Calculated properties

Mg9Si5 (R-3) was studied in r²SCAN, where its average QTAIM atomic volume of Mg equals 7.0 Å3 and its average QTAIM atomic volume of Si equals 42.1 Å3.
Within r2SCAN+U, pyrochlore Tm<sub>2</sub>Mn<sub>2</sub>O<sub>7</sub> is found to have a nearest-neighbour bond length d(Mn–O) of 1.91 Å and a nearest-neighbour bond length d(Tm–O) of 2.12 Å.
Pt<sub>5</sub>CdSb (#123) was studied in r²SCAN, where its density of states at the Fermi energy equals 0.37 per eV per atom.
La<sub>2</sub>Mg<sub>4</sub>FePt (#38) was studied in r²SCAN, where its Fe-site μ<sub>spin</sub> magnitude (incl. SOC) equals 2.73 μB and its net spin moment with SOC equals 2.18 μB per formula unit.
Fe13Si2 (P-1) was studied in r²SCAN, where its principal EFG component V<sub>zz</sub> at the Si site equals 0.68 ×10²¹ V/m² and its EFG asymmetry parameter η at the Si site equals 0.15.
Sc2FeGa8 (P4/mmm) was studied in r²SCAN, where its C<sub>11</sub> equals 173 GPa, its C<sub>12</sub> equals 31.7 GPa, its C<sub>13</sub> equals 56.0 GPa, its C<sub>33</sub> equals 168 GPa, its C<sub>44</sub> equals 51.1 GPa and its C<sub>66</sub> equals 46.3 GPa.
Mg14NiVO16 (P4/mmm) was studied in r2SCAN+U, where its m<sub>e</sub>* (DOS) equals 14 m_e, its conduction-band effective DOS at 300 K equals 1.2e+21 per cm³, its gap to the next-higher conduction band in the same spin channel equals 0.03 eV, its hole DOS mass m<sub>dh</sub> equals 27 m_e, its effective density of states for holes at T = 300 K equals 3.6e+21 per cm³ and its energy separation to the next valence band of the same spin equals 0.00 eV.
Na<sub>3</sub>Mg<sub>2</sub>NpS<sub>6</sub> (#12) was studied in r²SCAN, where its C<sub>46</sub> equals 3.3 GPa.
CsCdTiCl6 (C2, #5) was studied in r2SCAN+U+rVV10, where its number of electrons in occupied 3p states per Cl atom equals 5.6 and its chlorine 3p band centre (filled states only, valence band top at zero) equals -2.86 eV.
Within r²SCAN, Ca2Ce3PuN6 (C2/m, #12) is found to have a nearest-neighbour bond length d(Ce–N) of 2.43 Å, a nearest-neighbour bond length d(Pu–N) of 2.46 Å and a nearest-neighbour bond length d(Ca–N) of 2.60 Å.
Cs2NaTbF6 (Fm-3m) was studied in HSE (remark: 4f levels left out), where its theoretical VBM–CBM gap equals 9.22 eV.
Cs2K2BeAs2 (R-3m) was studied in r2SCAN+rVV10 shifted to the HSE06 gap, where its n(E ⊥ c) at 589 nm equals 2.42 and its index of refraction for c-polarized light (589 nm) equals 2.78.